Simulation summary

At the PBEsol level, an Au-on-Ag substitution (AuAg) in cubic Lu<sub>2</sub>AgTl (space group Fm-3m, No. 225) (25% Au) shows a density of states within about 0.4 eV of the Fermi level of 0.719 states/eV per atom.

According to r2SCAN, an Al-on-Ga substitution (AlGa) in hexagonal LaPt<sub>3</sub>Ga<sub>2</sub> (space group P6/mmm, No. 191) (25% Al) (remark: doubtful) has a density of states within about 0.4 eV of the Fermi level of 0.425 states/eV per atom.

According to PBE, a Ni-on-Co substitution (NiCo) in Heusler FeCo<sub>2</sub>Ge (space group Fm-3m, No. 225) (1 in 16) has a density of states within about 0.4 eV of the Fermi level of 0.774 states/eV per atom, a spin polarisation near the Fermi level of -46.57 %, a net spin moment of the cell of 43.2 μB and a largest spin moment on one atom of 2.869 μB.

At the PBE level, a Nb-on-Ti substitution (NbTi) in C54 TiSi<sub>2</sub> (space group Fddd, No. 70) (1 in 12) shows a density of states within about 0.4 eV of the Fermi level of 0.333 states/eV per atom.

According to revTPSS, triclinic ordered W<sub>0.5</sub>Mo<sub>0.5</sub>GeSi (space group P1, No. 1) has a density of states within about 0.4 eV of the Fermi level of 0.184 states/eV per atom.

At the PBE level, Ti substituting for Al in Hf2ZrAl (space group Pmm2) (25% Ti) shows a density of states within about 0.4 eV of the Fermi level of 0.967 states/eV per atom.

According to LDA, Sb substituting for Se (next to 2 Hf and 1 Zr) in Hf2ZrSe4Te2 (space group C2/m) (12.5% Sb) has a density of states within about 0.4 eV of the Fermi level of 0.322 states/eV per atom.

According to PBEsol, orthorhombic SrSn<sub>4</sub> (space group Cmcm, No. 63) has a density of states within about 0.4 eV of the Fermi level of 0.481 states/eV per atom.

At the RPBE level, a neutral La interstitial in LaB6 (space group Pm-3m) (28-atom cell) shows a density of states within about 0.4 eV of the Fermi level of 0.223 states/eV per atom.

According to rSCAN, a Ca-on-Ba substitution (CaBa) in hexagonal Ba<sub>3</sub>N (space group P6<sub>3</sub>/mcm, No. 193) (16.7% Ca) (remark: doubtful) has a density of states within about 0.4 eV of the Fermi level of 0.772 states/eV per atom.

According to PBEsol, a neutral C interstitial in ZrNbN2 (space group Pmma) (32-atom cell) has a density of states within about 0.4 eV of the Fermi level of 0.361 states/eV per atom.

At the RPBE level, monoclinic TiTaNbSi<sub>6</sub> (space group P2, No. 3) shows a density of states within about 0.4 eV of the Fermi level of 0.272 states/eV per atom.

At the rev-vdW-DF2 level, a P-on-C substitution (PC) in hexagonal WC (under +0.5% of biaxial strain in the (0001) plane, 1 in 18) shows a density of states within about 0.4 eV of the Fermi level of 0.137 states/eV per atom.

According to PBEsol, a neutral Co interstitial in CoNi2Si6 (space group Immm) (36-atom cell) has a density of states within about 0.4 eV of the Fermi level of 0.205 states/eV per atom.

According to r2SCAN, trigonal TaMoCN (space group P3m1, No. 156) has a density of states within about 0.4 eV of the Fermi level of 0.314 states/eV per atom.

According to LDA, a Zr-on-Ta substitution (ZrTa) in tetragonal TaWMo (space group I4mm, No. 107) (1 in 9) has a density of states within about 0.4 eV of the Fermi level of 0.498 states/eV per atom.